Computed values

the reaction SiH4* → SiH3* + H* on Mo(110) precovered with 3.6 Br per nm² (1.12 nm² cell) was studied in harmonic transition-state theory on r2SCAN+rVV10//rev-vdW-DF2 (remark: the same calculation in rev-vdW-DF2 missed its lab check on clean surfaces' barriers; an adsorbed state may be short-lived), where its log10 of the reverse rate constant in s⁻¹ at 300 °C, per site at unit coverages equals 6.8.

Within transition-state theory on HSE06-D3(BJ)//r2SCAN+rVV10, the reaction [C5H7O2]* + Ru(tmm)(CO)3 → [C5H7O2]Ru(tmm)(CO)2* + CO (Ru(tmm)(CO)3 = tricarbonyl(trimethylenemethane)ruthenium) at a full inhibitor layer of acetylacetone (enol) (bound by Hacac + OH* → C5H7O2* + H2O; 2.8 per nm²), less one molecule per cell, on OH-covered Cu2O(100) (5.6 bridging OH per nm²), a model for native Cu oxide (1.43 nm² cell, gas at 10 Pa) (remark: not checked against measurements; an unconfirmed saddle; with estimated vibrations) is found to have a log10(k/s⁻¹) from the adsorbed state at 250 °C of -10.3.

Within HSE06+rVV10 on r2SCAN+rVV10 geometries, one K atom on substrate-free monolayer 1H-MoSe2 with an isolated O_Se point defect in the top Se sublayer (remark: the same calculation in r2SCAN+rVV10 missed its lab check) is found to have an E_bind at the most favourable binding site, free-atom reference, positive when bound of 2.18 eV, an energy at the penetration transition state, referenced to the free atom of 4.90 eV, a most favorable site energy, adatom on the perfect sheet as reference of -0.60 eV and an energy of the penetration transition state referenced to the adatom on the pristine sheet of 6.48 eV.

the aqueous conversion of [Bi(H2O)8]³⁺ (square antiprismatic, singlet) to [Bi(H2O)8]³⁺ (dodecahedral, singlet) was studied in ωB97M-V/SMD//B3LYP-D4 with 12 explicit outer waters and a learned potential's vibrations (remark: not checked against measurements; unsure by about 10 kJ/mol), where its standard free energy change ΔG° at 25 °C equals 7.0 kJ mol⁻¹.

Ni(PF3)4/NiSi(010) (Ni/Si-terminated, axis convention b < a < c) was studied in r2SCAN+rVV10//rev-vdW-DF2 (remark: the same calculation in rev-vdW-DF2 missed its lab check on binding energies; the surface itself rearranges), where its harmonic ΔG_ads at 200 °C, 10 Pa equals 0.81 eV, its harmonic ΔG_ads at 300 °C, 10 Pa equals 1.08 eV and its harmonic ΔG_ads at 400 °C, 10 Pa equals 1.35 eV.

the reaction TiBr4* + SiH3* → TiBr3* + SiH3Br* on Si-terminated C49-TiSi2(021) (axes a < c < b) was studied in harmonic transition-state theory on optB88-vdW//rev-vdW-DF2 (remark: the same calculation in rev-vdW-DF2 missed its lab check on barriers; the surface itself rearranges; the barrier may be too low, as DFT didn't follow the whole path; DFT didn't follow the whole path), where its log10 of the reverse rate constant in s⁻¹ at 300 °C, per site at unit coverages equals 5.8.

Within optB88-vdW//rev-vdW-DF2, *HCOOH → *HCOO + *H over Rh(211) (remark: not checked against measurements) is found to have a reaction energy relative to isolated adsorbed species, without coadsorbate interactions of -0.83 eV.

single Ag atom on free-standing graphene with a six-atom vacancy (one ring removed) whose 6 edge atoms are each terminated by one H was studied in rev-vdW-DF2 on r2SCAN+rVV10 geometries (remark: the same calculation in r2SCAN+rVV10 missed its lab check), where its E_bind at the most favourable binding site, free-atom reference, positive when bound equals 0.31 eV, its energy at the penetration transition state, referenced to the free atom equals 1.01 eV, its most favorable site energy, adatom on the perfect sheet as reference equals -0.14 eV and its energy of the penetration transition state referenced to the adatom on the pristine sheet equals 1.18 eV.

Within rev-vdW-DF2, SiBr3I* on tetragonal MoSi2(110) (Mo/Si termination) is found to have a ΔZPE of adsorption of -0.01 eV, a q_Bader(ads) of -0.76 e, a work function change upon adsorption at one adsorbate per 1.25 nm² of 0.60 eV and a highest harmonic vibrational frequency of the adsorbate of 385 cm^-1.

Within r²SCAN, a freestanding 1.3-nm-thick (100)-oriented thin film of TiSi in Pnma (16 atomic layers, both faces Ti-terminated and cut 0.86 Å above the next Si layer, 300 K, current along [010]) (remark: not checked against measurements; very sensitive to the Fermi level) is found to have a G_ball/W (ΔE_F = -0.2 eV) of 5.77 G₀/nm, a G_ball/W (ΔE_F = -0.1 eV) of 4.52 G₀/nm, a G_ball/W (ΔE_F = +0.1 eV) of 3.57 G₀/nm and a G_ball/W (ΔE_F = +0.2 eV) of 5.39 G₀/nm.

a single Cu_Ru defect on a site 0.8 Å under the stepped (10-15) surface of Ru was studied in BEEF-vdW on rescaled rev-vdW-DF2 geometries (remark: the same calculation in rev-vdW-DF2 missed its lab check on pure metals), where its substitution energy E_sub (Cu on the Ru site, elemental solid reference states) equals 0.13 eV and its impurity segregation energy, E(this site) − E(same site type 3.9 Å deep) equals -0.67 eV.

Within HSE06, wz-GaN:Sr,Zr with 12.5% Sr and 12.5% Zr as percentages of all cation sites (stress-free, one quasi-random Ga36Sr6Zr6N48 cell) (remark: not checked against measurements) is found to have a thickness-mode electromechanical coupling coefficient kt² of 2.9 %.

Au_5 on unpassivated Ge(100) p(2×2) (buckled-dimer reconstruction) (unreacted with the surface) was studied in r2SCAN+rVV10 (remark: this method missed its lab check; may include a change of the surface itself; rests on an intact structure that is metastable against reacting with the surface), where its energy of the heaped or upright form less the flat-lying form equals 0.36 eV.

the gas-phase ion-pair formation e⁻ + LaCl2Br → LaCl2⁺ + Br⁻ + e⁻ was studied in PBE0-D3(BJ)//ωB97X-D3(BJ) (remark: not checked against measurements), where its reaction threshold energy from thermochemistry at 0 K equals 7.30 eV.

Within DD-RSH-CAM, substitutional Sr (Sr_C) in diamond (C) (remark: this charge state isn't settled) is found to have a nearest-neighbour distance d_NN of Sr (neighbour: C), charge +2 of 2.03 angstrom, a Δr(Sr) from the lattice site, q = +2 of 0.08 angstrom, a nearest-neighbour distance d_NN of Sr (neighbour: C), charge +1 of 2.00 angstrom, a Δr(Sr) from the lattice site, q = +1 of 0.12 angstrom, a nearest-neighbour distance d_NN of Sr (neighbour: C), charge 0 of 1.96 angstrom and a Δr(Sr) from the lattice site, q = 0 of 0.25 angstrom.

the gas-phase abstraction Ru(CH2CHCHCH2)(PhEt) + H → Ru(cyclo[C(CH2CH2)CHCHCHCHCH])(CH2CHCHCH2) + H2 (PhEt: ethylbenzene) was studied in transition-state theory with Eckart tunneling on ωB97M-V//ωB97X-D3(BJ) (remark: not checked against measurements), where its log10 of the reaction efficiency k/k_coll at 100 °C in the high-pressure limit equals -7.9, its log10 of the reaction efficiency k/k_coll at 200 °C in the high-pressure limit equals -6.8, its log10 of the reaction efficiency k/k_coll at 300 °C in the high-pressure limit equals -6.1 and its log10 of the reaction efficiency k/k_coll at 400 °C in the high-pressure limit equals -5.5.

The etch step (*Si)2(*SiH)SiH + Br2(g) → (*Si)2SiHBr + *SiHBr (Br2 breaking the Si-Si dimer bond) on mono-H-terminated Si(100)-(2×1) (one H bonded to each dimer atom) (1.18 nm² cell) was studied in RPBE//r2SCAN+rVV10 (remark: r2SCAN+rVV10 missed its lab check on barriers; a lower path may exist), where its activation barrier relative to the adsorbed state equals 0.42 eV, its transition state energy with respect to the separated reactants equals 0.50 eV, its barrier height for the reverse reaction equals 2.24 eV and its overall barrier height, max(E_j − E_i) for state j after state i equals 0.50 eV.

Within PBEsol on HSE06 geometries, a Mo interstitial (Mo_i) in monoclinic HfO2 (charge +1, spin 1/2, about C1 symmetry, nucleus: O with 3 Hf at 2.12 to 2.21 Å and 1 Mo at 2.15 Å, 2.15 Å from the atom with the most spin) is found to have a ¹⁷O isotropic hyperfine coupling constant of -0.09 MHz, an A_dip(¹⁷O) (A∥ = A_iso + 2A_dip) of -3.51 MHz, an electric quadrupole interaction constant eQV_zz/h of O-17 of -2.59 MHz and a Voronoi spin population of the atom of 0.028 electrons.

an isolated neutral Be–Ag atom pair (lowest electronic state found, positive if the Ag end is positive) was studied in scalar-relativistic r2SCAN, where its electric dipole moment at an internuclear distance of 0.4 Å equals -1.42 D, its electric dipole moment at an internuclear distance of 0.45 Å equals -1.60 D, its electric dipole moment at an internuclear distance of 0.5 Å equals -1.80 D, its electric dipole moment at an internuclear distance of 0.6 Å equals -2.61 D, its electric dipole moment at an internuclear distance of 0.7 Å equals -4.04 D and its electric dipole moment at an internuclear distance of 0.8 Å equals -1.18 D.

a freestanding Hf0.5Zr0.5O2 membrane with (101) faces and 8 cation layers, derived from the polar oIII polymorph (Pca2_1) (polar axis c, Hf and Zr in alternate planes, in-plane lattice relaxed, with areas as cut, with 1 × (OH⁻ added on the positive face and H⁺ added on the negative face) per 37 Å² cell) was studied in LDA on r2SCAN+rVV10 geometries (remark: not checked against measurements; rough, as the bare film leaves this phase), where its E(products) − E(reactants) per pair of charges put on the faces when the bare slab takes up H2O equals -0.449 eV.

a peroxide defect formed by hole self-trapping (charge state +2) in low-density a-InGaZnO4 (5.24 g/cm³) (on atoms within a few Å of an O site at the top of the valence band, originally bonded to In at 2.06 Å, In at 2.08 Å, In at 2.09 Å, Fermi level at the conduction band minimum, against the perfect film) was studied in DD-PBE0 (remark: a learned potential made the glass; not checked against measurements, and a related check on crystals missed; one site in one model; includes a lasting rearrangement of the glass), where its E^f (q = +2) equals 4.34 eV.

Within HSE06 on r2SCAN geometries, an In atom (neighbours O at 2.11, 2.11, 2.11, 2.23, 2.26 and 2.30 Å; nearest metal Ga at 3.02 Å; 5.13 Å from the defect) at an O vacancy (charge +1; the missing O was bonded to 2 In and 1 Ga; nearest metals Ga at 2.0 Å, In at 2.3 Å, In at 2.7 Å, Zn at 3.6 Å and Ga at 3.8 Å) in amorphous In-Ga-Zn oxide (In:Ga:Zn = 10:1:1) (remark: a learned potential made the glass; this form is never the stable one in HSE06) is found to have a site-projected s spin magnetisation (PAW sphere) of 0.002 electrons, a p-projected spin density integrated over the atomic PAW sphere of 0.002 electrons and a d-orbital spin population in the atom's PAW sphere of 0.001 electrons.

antipolar orthorhombic Pbca Hf0.5Zr0.5O2 with a barium cation fraction of 6.25% and a compensating oxygen-vacancy concentration of 3.12% of O sites (stress-free, one quasi-random Hf15Zr15Ba2O62 cell) was studied in LDA (remark: not checked against measurements), where its ΔE vs. Pca2_1 equals -23.8 meV per formula unit.

the dissociation of WCl4(OH)⁺ into WCl4 and OH⁺ in the gas phase was studied in ωB97M-V//ωB97X-D3(BJ) (remark: not checked against measurements), where its D(0 K) equals 7.88 eV.

Within r²SCAN, the tetragonal (P42/nmc) phase of HfO2 doped with Sc on 12.5% of cation sites, with 3.12% of the O sites vacant for charge compensation (stress-free, one quasi-random Hf28Sc4O62 cell) (remark: the same calculation in r2SCAN+rVV10 missed its lab check; the tetragonal cell is distorted, and is tetragonal only on average) is found to have a mean static relative permittivity at constant strain of 39.4, a minimum principal static dielectric constant (clamped, constant strain) of 19.7, an intermediate principal static κ at fixed strain of 31.4 and a highest principal static k value at fixed strain of 67.0.

The reaction Ga(CH3)2* + F* → Ga vacancy + GaF(CH3)2(g) at a top Ga atom (originally bonded to 5 F) on amorphous GaF3 (1.39 nm² cell) was studied in RPBE//r2SCAN+rVV10 (remark: not checked against measurements; a state may be metastable; one site of one small amorphous model), where its energy required for desorption of the etch product equals 0.92 eV.

MoOF4 adsorbed on amorphous TiO2 with 4.1 OH/nm² (1.46 nm² cell) was studied in r2SCAN+rVV10 (remark: not checked against measurements; one patch of a glass that a learned potential made), where its adsorption energy for molecular (undissociated) adsorption, negative if favorable equals -1.49 eV.

Within ωB97M-V/SMD//B3LYP-D4, the aqueous scission of the silicon–oxygen bond in SiF3-OSiH3 (a molecular model for SiO2) by HF in the presence of H3O⁺ (3 further explicit waters, etchant at 1 mol/L, its parts already together, associative path) (remark: this method missed its lab check) is found to have a G_rel of the product complex (25 °C, reference: infinitely separated reactants) of 29.9 kJ mol⁻¹.

Within B2GP-PLYP-D3(BJ)//ωB97X-D3(BJ), the gas-phase dissociative electron attachment e⁻ + GaCl(OiPr) → GaCl + OiPr⁻ (remark: not checked against measurements) is found to have a reaction threshold energy from thermochemistry at 0 K of -0.13 eV.

Within r2SCAN+rVV10, the tetragonal (P42/nmc) phase of Hf0.5Zr0.5O2 doped with Yb on 18.8% of cation sites, with 4.69% of the O sites vacant for charge compensation (stress-free, one quasi-random Hf13Zr13Yb6O61 cell) (remark: nearer to cubic than to tetragonal) is found to have an effective coordination number of Yb of 7.5, an average bond length of Yb of 2.289 angstrom, an effective coordination number of Hf of 6.7, an average bond length of Hf of 2.137 angstrom, an effective coordination number of Zr of 6.9 and an average bond length of Zr of 2.160 angstrom.

An O atom (bonded to 2 In and 1 Ga; 2.70 Å from the defect) at interstitial H (charge -1; as H on metal; nearest metals In at 1.8 Å, In at 2.0 Å, In at 3.0 Å, Ga at 3.0 Å and Zn at 3.2 Å) in In-Ga-Zn oxide (amorphous, 2:1:2 metal atomic ratio) was studied in LAK on r2SCAN geometries (remark: such values missed their lab check; a learned potential made the glass; usually not the lowest form at this charge), where its C_Q(¹⁷O) equals 4.74 MHz.

In on Al's site in zinc-blende AlP in F-43m (neutral) was studied in PBEsol (partly with r2SCAN force constants) + T-matrix (remark: not checked against measurements), where its phonon-scattering resonance frequency f_res equals 2.2 THz.